First-principles data

formula & symmetry & case & measured & theory & remark & result \\
\hline
amorphous InGaZnO4 generated with a cooling rate of 3 K/ps & - & In atom (bonded to 5 O; 2.18 Å from the defect) at an O vacancy holding one H (charge +1; as H on metal; the missing O was bonded to 2 In, 1 Ga and 1 Zn; nearest metals Ga at 1.6 Å, Zn at 2.0 Å, In at 2.2 Å, In at 2.6 Å and Zn at 3.3 Å) & - & r²SCAN & not checked against measurements; a learned potential made the glass; without the cell's charged background, about 0.2 eV higher per unit of positive charge; with the core hole its sign may differ & initial-state In 1s binding-energy shift (relative to its element's mean in the defect-free film) 0.22 eV; initial-state In 1s binding-energy shift (relative to the same atom without the defect) 0.17 eV \\
ReAl6 & Cmcm & V_Al-V_Re divacancy & - & r²SCAN & this method missed its lab check on diffusion in compounds; a lower path may exist; may depend on the cell's size; uses lower magnetic states in which it wasn't relaxed & migration barrier (along a) 3.65 eV; activation energy of diffusion, formation plus migration (along a, stoichiometric crystal at 300 °C) 5.57 eV; migration barrier counted from the lowest metastable state on its path (along a) 3.10 eV; migration barrier (along b) 3.65 eV; activation energy of diffusion, formation plus migration (along b, stoichiometric crystal at 300 °C) 5.57 eV; migration barrier counted from the lowest metastable state on its path (along b) 3.10 eV \\
bare (111)-oriented rhodium surface & - & surface Rh atom (bonded to 9 Rh, and to 2 O of the adsorbate; 0.1 Å above the adsorbate-free surface's top heavy atom; one of 2 alike) beside intact adsorbed RuO4, adsorbate coverage of 1.01 per nm² & - & r2SCAN on r2SCAN+rVV10 geometries & partly dissociated, with a bond stretched by over 18%; at best metastable, as a reacted form is lower & Bader charge of Rh (ground state) 0.34 e; Bader charge of Rh (with the core hole, counting its charge) 0.18 e \\
non-crystalline In–Ga–Zn oxide with [In]:[Ga]:[Zn] = 10:1:1 & - & In atom (neighbours O at 2.08, 2.14, 2.16, 2.24, 2.26 and 2.29 Å; nearest metal Ga at 2.99 Å; 2.6 Å from the defect) at interstitial H (charge +1; as a hydroxyl; nearest metals In at 2.6 Å, In at 2.7 Å, In at 2.7 Å, Ga at 2.9 Å and In at 3.0 Å) & - & r²SCAN & not checked against measurements; a learned potential made the glass; without the cell's charged background, about 0.2 eV higher per unit of positive charge; with the core hole its sign may differ & initial-state In 1s binding-energy shift (relative to its element's mean in the defect-free film) 0.24 eV; initial-state In 1s binding-energy shift (relative to the same atom without the defect) 0.48 eV \\
zinc-blende GaAs & - & substitutional Ge impurity at the As site, net charge -1 e & - & PBEsol & - & distance from Ge to Ga (the 4 nearest Ga) 2.41 Å; stretching force constant between Ge and Ga (the 4 nearest Ga) 7.4 eV/Å² \\
w-GaN:Y with Y at 8.33% of cation sites & - & (0001) film, 0% biaxial strain, one Ga44Y4N48 SQS & - & PBEsol & not checked against measurements & static permittivity perpendicular to c (at fixed strain) 10.70; static permittivity along c (at fixed strain) 12.26 \\
monoclinic Ga2O3 (β phase, C2/m) with a substitutional Sn density of 9.5×10²⁰/cm³ (2.5% of the Ga lattice sites) & - & periodic supercell, dopant charge state q = 0, site next to 6 O, undoped r2SCAN cell parameters, SOC not included & - & TASK on r2SCAN geometries & not checked against measurements & number of free electrons per dopant 1 \\
pre-addition complex of MoO2I2 with CH3OH en route to MoO(CH3O)(OH)I2 in the gas phase & - & spin-zero state & - & PW6B95-D3(BJ)//ωB97X-D3(BJ) & not checked against measurements & enthalpy at 298 K relative to the separated reactants -38.7 kJ/mol \\
amorphous gallium zinc oxide with an atomic Ga:Zn ratio of 1:1 & - & Zn atom (neighbours O at 1.94, 1.95 and 1.96 Å; nearest metal Ga at 2.71 Å; 2.39 Å from the defect) at an O vacancy holding two H (charge +1; as H2; the missing O was bonded to 2 Ga and 2 Zn; nearest metals Ga at 1.9 Å, Zn at 2.4 Å, Zn at 3.0 Å, Zn at 3.0 Å and Ga at 3.1 Å) & - & r²SCAN & a learned potential made the glass; this form is never the stable one in HSE06 & net s spin on the atom (in its PAW sphere) 0.027 electrons; net p spin on the atom (in its PAW sphere) 0.024 electrons; net d spin on the atom (in its PAW sphere) 0.014 electrons \\
wurtzite CdS & P63mc & As on S's site & CdS (P63mc): defect level above the valence band 1000 meV (for As, acceptor, anion site), defect level above the valence band 0.75 eV (for As, acceptor) & r2SCAN+rVV10 with HSE06 band edges + a polaron self-interaction correction & may be too deep; this method missed its lab check & transition level above valence band (0/-1) 1.09 eV; transition level below conduction band (0/-1) 1.14 eV \\
Ge(100)-(2×1) with H-Ge-Ge-H surface dimers (one H per dimer atom) & - & reaction Ge-H* + BCl3 → Ge-Cl* + BHCl2, cell footprint 1.28 nm², gas pressure set to 10 Pa & - & transition-state theory on HSE06-D3(BJ)//r2SCAN+rVV10 & r2SCAN+rVV10 missed its lab check on sticking probabilities & log10 of the net rate per site in s⁻¹, ignoring competing reactions (150 °C) -1.1; log10 of the net rate per site in s⁻¹, ignoring competing reactions (250 °C) -0.8; log10 of the net rate per site in s⁻¹, ignoring competing reactions (350 °C) -0.6; log10 of the net rate per site in s⁻¹, ignoring competing reactions (450 °C) -0.4 \\
CuHfSi2 & P4/nmm & crystal structure from r2SCAN & - & r2SCAN + spin-orbit coupling + Boltzmann transport with a constant relaxation time & the same calculation in r2SCAN missed its lab check on Hall coefficients for a constant mean free path & ordinary weak-field Hall coefficient at 295 K (negative if electron-like) (field along a) 4.61 ×10⁻¹⁰ m³/C; ordinary weak-field Hall coefficient at 295 K (negative if electron-like) (field along c) 0.245 ×10⁻¹⁰ m³/C; ordinary weak-field Hall coefficient at 295 K (negative if electron-like) (averaged over directions) 3.15 ×10⁻¹⁰ m³/C \\
non-crystalline SiC hydrogenated to 42 at.% H (cell formula Si40C44H60) & - & reaction Si-CH3 + HCl → Si-Cl + CH4 of one molecule with one Si-CH3 bond, at one 1.89 Å bond picked as typical, with the attacked Si bonded to 4 C, and the leaving C to 3 H and 1 Si at angles of 111°, 111° and 112° to the bond, in the product & - & r2SCAN+rVV10 & the glass is a bond-switching model & distance from the attacked Si to the molecule's Cl 2.10 Å \\
Si substituting for Al at the 180° domain wall on (10-10) in wurtzite AlN & - & zigzag inversion domain boundary IDB*, -2% biaxial strain in the basal plane, charge state +1, one defect per 92 Å² of wall area, wall kept planar as it moves & - & HSE06 on r2SCAN+rVV10 geometries & not checked against measurements; uncorrected for its images' field, which can attract the wall & barrier for the wall to step through the defect (easier direction) 4.246 eV; barrier for the wall to step through the defect (harder direction) 4.370 eV; highest overall climb for the wall to pass the defect (easier direction) 4.258 eV; highest overall climb for the wall to pass the defect (harder direction) 4.370 eV \\
reaction Mo(C4H6)(CO)(g) + e⁻ → Mo(C4H6)⁺(g) + CO(g) + 2e⁻ & - & ligand: butadiene & - & CCSD(T)//ωB97X-D3(BJ) & not checked against measurements; some of this molecule's thresholds have a large triples correction & thermochemical threshold energy at 0 K 7.97 eV \\
amorphous HfO2 film surface with an areal OH density of 6.7/nm² & - & reaction O-H* + Hf(NMe2)4 → O-Hf(NMe2)3* + HNMe2 (Hf(NMe2)4 = tetrakis(dimethylamido)hafnium) at a full inhibitor layer of methanethiol (bound by MeSH + OH* → CH3S* + H2O; 3.3 per nm²), supercell area of 1.19 nm² & - & r2SCAN+rVV10 & not checked against measurements; one patch of a glass that a learned potential made & reaction energy (from the separated reactants to the adsorbed products) -1.73 eV; reaction energy (from the separated reactants to the separated products) -1.14 eV \\
a single Ru adatom on Ru(0001) with Co in a quarter of its top layer & - & - & - & RPBE & the same calculation in r2SCAN+rVV10 missed its lab check on metal adatoms; the added element's arrangement is assumed & adsorption energy from the free atom (negative if bound) -4.903 eV \\
non-crystalline In–Ga–Zn oxide with [In]:[Ga]:[Zn] = 4:2:3 & - & In atom (bonded to 6 O; 3.86 Å from the defect) at an O vacancy holding one H (charge +1; as H on metal; the missing O was bonded to 1 In, 1 Ga and 1 Zn; nearest metals Ga at 1.9 Å, Zn at 2.3 Å, In at 2.6 Å, Zn at 3.0 Å and In at 3.5 Å) & - & HSE06 on r2SCAN geometries & such values missed their lab check, which had only other elements; a learned potential made the glass; the sign means little, as η is near 1 & quadrupole coupling C_Q of ¹¹⁵In 111 MHz \\
the reaction CC(C)O* → CCO* + C* on Mo(110) & - & - & - & r2SCAN+rVV10//rev-vdW-DF2 & the same calculation in rev-vdW-DF2 missed its lab check & activation barrier from the adsorbed reactant 0.81 eV \\
amorphous Al2O3 with 7.2 OH per nm² & - & benzotriazole adsorbed, 1.11 nm² cell & - & HSE06-D3(BJ)//r2SCAN+rVV10 & not checked against measurements; includes a surface proton's move; one patch of a glass that a learned potential made; the slab has a lower form & molecular adsorption energy (negative if bound) -1.56 eV \\
wurtzite GaN with Lu on 16.7% of the cation sites & - & (0001) film at +1% biaxial strain, one quasi-random Ga40Lu8N48 cell, single domain & - & r2SCAN+rVV10 & this method missed its lab check & piezoelectric constant d33,f of a clamped film (along its normal) 5.37 pm/V \\
gaseous Ni(Me-amd)2 & - & Me-amd: N,N'-dimethylacetamidinate & - & PBE0-D3(BJ) & - & energy of the triplet relative to the singlet 21.9 kJ/mol \\
gas-phase reaction MoF2(OH)3 → MoF2(OH)2 + OH & - & - & - & CCSD(T)//PBE0-D3(BJ) & not checked against measurements & bond dissociation enthalpy at 298 K 340.9 kJ/mol \\
zinc-blende BN & - & substitutional Na impurity at the B site, defect charge -2, concentration 1e20 cm⁻³, carrier-phonon scattering not included & - & PBEsol (partly with r2SCAN force constants) + T-matrix and Boltzmann transport & the same calculation in r2SCAN missed its lab check on dopants that give free carriers; the defect's scattering is probably a little low & mean phonon-defect scattering rate from the force-constant change alone (3 THz) 0.43 ns⁻¹; mean phonon-defect scattering rate from the force-constant change alone (4 THz) 1.5 ns⁻¹; mean phonon-defect scattering rate from the force-constant change alone (6 THz) 13 ns⁻¹; mean phonon-defect scattering rate from the force-constant change alone (8 THz) 150 ns⁻¹; mean phonon-defect scattering rate from the force-constant change alone (12 THz) 170 ns⁻¹; mean phonon-defect scattering rate from the force-constant change alone (16 THz) 130 ns⁻¹ \\
unpassivated silicon (100) in the p(2×2) tilted-dimer structure & - & C atom (bonded to H, N and C; one of 2 alike) of intact adsorbed pyridine, adsorbate coverage of 0.85 per nm² & - & r2SCAN+rVV10 & - & bond length C-H 1.08 Å; bond length C-N 1.35 Å; bond length C-C 1.38 Å; height above the adsorbate-free surface's top heavy atom 2.2 Å \\
wurtzite AlN & P63mc & substitutional Hf impurity at the Al site, net charge +1 e & - & PBEsol (partly with r2SCAN force constants) + T-matrix & not checked against measurements; the defect's scattering is probably a little low; a weak resonance can come from the cell's size & resonant phonon-scattering frequency 2.9 THz \\
hydroxylated α-cristobalite SiO2(101) (single silanols, 4.9 OH/nm²) & - & N atom (in C10H29N4Ta; bonded to H, 2 C and Ta; donating an H bond to O; one of 2 alike) of reacted Ta(NtBu)(NMe2)3 (turned into C10H29N4Ta (with H2 from the slab, on O)), adsorbate coverage of 0.61 per nm² & - & PBEsol ΔSCF on r2SCAN+rVV10 geometries & its lab check passed, but had no case like this; other products may be lower & core-level N 1s binding energy (from the vacuum level of the adsorbate-free surface, calibrated to one measured line) 405.53 eV \\
added Cd atom in a-Al2O3 & - & Fermi energy at midgap & - & r²SCAN & not checked against measurements; a learned potential made the glass & most stable charge state 2 e \\
a single P adatom on Cu(111) & - & - & - & r2SCAN+rVV10 & - & distance to the nearest Cu atom (at its lowest site) 2.21 Å; height above the clean surface's outermost atom (at its lowest site) 1.63 Å; Bader charge (at its lowest site) -0.31 e; magnitude of its Hirshfeld spin moment (at its lowest site) 0.00 μB; energy in the hcp hollow less that in the fcc hollow 0.046 eV \\
tetragonal (P42/nmc) HfO2 with N on 3.12% of the anion sites and compensating vacancies on 1.56% of the O sites & - & clamped to the polar phase's (111) plane at +2% biaxial strain, in its own lowest orientation, Hf32O61N2 cell & - & r²SCAN & not checked against measurements; the tetragonal cell is distorted, and is tetragonal only on average & shortest edge of the pseudocubic cell 5.080 Å; middle edge of the pseudocubic cell 5.115 Å; longest edge of the pseudocubic cell 5.199 Å \\
unpassivated TiN(100) surface & - & etch step NF3(g) → 2 F (each on 1 Ti) + NF (on 2 Ti) (NF3 breaking its N-F bond), cell area 1.16 nm² & - & r2SCAN+rVV10 & not checked against measurements & adsorption energy before reaction (negative if bound) -0.51 eV; reaction energy (from the separated reactants to the product) -7.51 eV \\
gaseous MoMe6⁻ & - & doublet, anion of: hexamethylmolybdenum & - & ωB97X-D3(BJ) & - & Mo-C distance (center to ligand) 2.178 Å; smallest C-Mo-C angle 79 degrees; largest C-Mo-C angle 137 degrees \\